{"formula": "Ga₂Se₂Te", "sg": "I4₁md, tetragonal", "case": "In replacing Ga (In_{Ga}), 1 in 12", "xc": "LDA", "computed widest gap in the density of states around E_F [eV]": 1.483, "computed HOMO-LUMO gap [eV]": 1.483}
{"formula": "In₃N₂P", "sg": "Cc, monoclinic", "case": "neutral interstitial O atom (Oᵢ), 36-atom cell", "xc": "HSE06", "computed widest gap in the density of states around E_F [eV]": 0.394, "computed HOMO-LUMO gap [eV]": 0.394}
{"formula": "GeSiN₂O", "sg": "Pmm2, orthorhombic", "case": "neutral Si-on-Ge antisite (Si_{Ge}), 40-atom cell", "xc": "HSE06", "computed widest gap in the density of states around E_F [eV]": 5.340, "computed HOMO-LUMO gap [eV]": 5.340}
{"formula": "KBiSeTe", "sg": "R3m, rhombohedral", "xc": "r²SCAN+D3(BJ)", "computed widest gap in the density of states around E_F [eV]": 1.517, "computed HOMO-LUMO gap [eV]": 1.517}
{"formula": "In2AlN3", "sg": "P63mc", "case": "neutral Al vacancy, 48-atom cell", "xc": "r2SCAN", "computed widest gap in the density of states around E_F [eV]": 0.415, "computed HOMO-LUMO gap [eV]": 0.415}
{"formula": "CdI2-type silicon disulfide", "xc": "HSE06", "computed widest gap in the density of states around E_F [eV]": 2.232, "computed HOMO-LUMO gap [eV]": 2.232}
{"formula": "SrTiF₅", "sg": "C2/c, monoclinic", "case": "Pb replacing Ti (Pb_{Ti}), 1 in 4", "xc": "HSE06", "remark": "doubtful", "computed widest gap in the density of states around E_F [eV]": 1.840}
{"formula": "Cd7Se3Te4", "sg": "P1", "case": "Sb substituting for Te (site 2 of 4), 1 in 8", "xc": "HLE16", "computed widest gap in the density of states around E_F [eV]": 1.145, "computed HOMO-LUMO gap [eV]": 0.000}
{"formula": "germanium monosulfide", "case": "ultrathin sheet", "xc": "HSE06", "computed widest gap in the density of states around E_F [eV]": 3.276, "computed HOMO-LUMO gap [eV]": 3.276}
{"formula": "manganese selenate", "sg": "Pnma, orthorhombic", "case": "N replacing O (N_{O}) (2-fold site), 6.25% N", "xc": "LDA", "remark": "not the ground state", "computed widest gap in the density of states around E_F [eV]": 0.294, "computed HOMO-LUMO gap [eV]": 0.294}
{"formula": "Ra₂ScSbO₆", "sg": "Fm3̄m, cubic", "xc": "LDA", "computed widest gap in the density of states around E_F [eV]": 3.317, "computed HOMO-LUMO gap [eV]": 3.317}
{"formula": "AgZn₂GaSe₄", "sg": "I4̄2m, tetragonal", "xc": "vdW-DF-C09", "computed widest gap in the density of states around E_F [eV]": 0.828, "computed HOMO-LUMO gap [eV]": 0.828}
{"formula": "rubidium chloride", "sg": "R3m, rhombohedral", "case": "S replacing Cl (S_{Cl}) (site 2 of 2), 1 in 14", "observed": "undoped RbCl (Fm-3m): band gap = 8.3 eV", "xc": "ωB97X", "remark": "doubtful", "computed widest gap in the density of states around E_F [eV]": 7.137}
{"formula": "WMo₃S₆Te₂", "sg": "P3m1, trigonal", "xc": "HSE06", "computed widest gap in the density of states around E_F [eV]": 0.789, "computed HOMO-LUMO gap [eV]": 0.789}
{"formula": "In₃Se₂S", "sg": "C2/m, monoclinic", "case": "neutral S-on-Se antisite (S_{Se}) (site 2 of 2), 36-atom cell", "xc": "mBEEF", "computed widest gap in the density of states around E_F [eV]": 1.521, "computed HOMO-LUMO gap [eV]": 1.521}
{"formula": "Rb2PdP2", "sg": "Cmcm", "case": "neutral P-on-Pd antisite, 30-atom cell", "xc": "RS-DDH", "remark": "doubtful", "computed widest gap in the density of states around E_F [eV]": 0.797}